At the r2SCAN+rVV10 level, non-defect Si-O bond near the interface of a-SiO₂ covered by a-HfO₂ (1.3 Å into the amorphous SiO2 from interface 1, total charge 0, reaction: among the atoms of Si-O + HCl, a step that breaks Cl-H and forms O-H and Si-Cl) (remark: one path at one site in one model; not checked against measurements) shows an EIS − E(site⁰) − E(HCl, gas) of 0.09 eV and a FS energy referenced to the separated reactants, neutral site and gas-phase HCl of 2.64 eV.